1. Ca5YTe6 (space group C2/m, no. 12): r2SCAN+rVV10 C11 82.1 GPa, C12 22.7 GPa, C13 31.7 GPa, C22 82.7 GPa, C23 31.9 GPa, C33 73.1 GPa
2. La5Y2In (space group Fmm2, no. 42): DFT (r2SCAN) C11 60.4 GPa, C12 22.7 GPa, C13 20.2 GPa, C22 58.6 GPa, C23 23.1 GPa, C33 58.0 GPa